r2SCAN gives trigonal La₃YO₆ (space group P3m1, #156) a ΔH_f of -3.70 eV/atom.

optB88-vdW predicts that RhCu2Mg3 (space group P4/mmm) has a ΔH_f of -0.28 eV/atom.